Computed values

## GeO5S [C2/c]
a search for surface states (r²SCAN) results
theoretical surface Eg with a semi-local functional: 3.76 eV

## Cu6Mg6Sr6Ba3As4P8 [C2/m]
DFT-HSE06 results
total magnetic moment per atom: 0.00 Bohr magnetons per atom

## B2 RhSc [Pm-3m], elements: metals
DFT-r2SCAN results
minimum anti-site pair energy: 4.06 eV

## Nb9Ta3Ga2Sc9CoO48(010) surface [P2]
DFT-r2SCAN results
anion-site hydrogen adsorption energy ΔE_ads: -2.69 eV

## sulvanite-type copper tantalum telluride
DFT-HSE06 results
cell volume per atom: 27.4 Å³ per atom

## Ca2Si3O8 [P21/c]
DFT-r2SCAN results
self-trapping energy of the hole polaron: 1.28 eV
STH level depth: 3.04 eV
energy level above the VBM of a hole self-trapped on O: 3.04 eV

## Fe3As [P63/mmc], elements: metals
DFT-r2SCAN results
minimum anti-site pair energy: 1.56 eV

## ilmenite cadmium metastannate
DFT-HSE06 results
theoretical E_gap: 2.79 eV
measured: band gap 3.07 eV (ilmenite)